DFT results

DFT (r2SCAN) gives beta-ZnC2O4 a bulk modulus of 55 GPa. G0W0 from r²SCAN (with r²SCAN's spin-orbit coupling added) predicts that gamma-TeO2 (space group P212121) has a theoretical least direct gap by G0W0 with spin-orbit coupling of 4.87 eV and a theoretical excess of the least direct gap over the band gap by G0W0 with spin-orbit coupling of 0.19 eV. DFT (r2SCAN) gives lanthanum platinum boride (LaPt6B2) (space group P6/mmm, no. 191) a density of 14.54 g/cm³, an energy above competing phases of -74 meV/atom, a cohesive energy of 6.36 eV/atom and a states at Fermi level of 0.30 per eV per atom. DFT (r2SCAN) predicts that lead titanium oxide (Pb3TiO5) (space group P1, no. 1) has a density of 7.38 g/cm³, an energy above competing phases of 136 meV/atom and a cohesive energy of 4.87 eV/atom.